| compound | space group | case | experimental value | method | result |
|---|---|---|---|---|---|
| NiAs-type TiAs | - | - | a = 3.64, c = 6.15 Å (β, NiAs type) | r2SCAN | lattice constant a 3.670 Å; c-axis lattice parameter 6.041 Å; density ρ 5.786 g/cc; average distance from each atom to its closest neighbor 2.602 Å; minimum distance from Ti to its nearest neighbors 2.602 Å; longest Ti bond length in the first coordination shell 2.602 Å |
| cubic Zr2MoAu | No. 225 | on the lattice of Ti2MoAu | - | PBEsol | density of states N(E) averaged over approximately EF ± 0.2 eV 0.662 states/eV per atom; mean carrier speed at the Fermi energy 4.692 10⁵ m/s; ħω_p (directional average) 5.788 eV; product of resistivity and electron mean free path, averaged over directions 8.188 10⁻¹⁶ Ω m² |
| In4AlGaN6 | Pm | -1% uniaxial strain along [100] | - | PET-OMat-S (machine-learned potential) | lowest zone-center optical phonon frequency (negative if imaginary) 80.62 cm⁻¹ |
| CsKNaSb | P-3m1 | -4.5% uniaxial strain along [11-20] | - | HSE06 | cell volume per atom 41.4 Å3/atom |